compound & symmetry & system & theory & remark & adsorption energy per H atom (against ½ H2, negative if bound, without zero-point energy) [eV] \\
\hline
RhAl & Pm$\bar{3}$m & free-standing (110) slab, 0.63 nm thick,, 3 atomic layers thick, top surface covered by an ordered hydrogen overlayer at 8 atoms nm⁻² & RPBE on rescaled r2SCAN geometries & not checked against measurements & -0.26 \\